Calculated properties

* TaSiGe2 (P-4m2): PET-OMat-S (machine-learned potential) (remark: doubtful: the cell and its end members may not have kept one structure) energy of mixing from SiGe and TaGe in the F-43m structure 113.7 meV/atom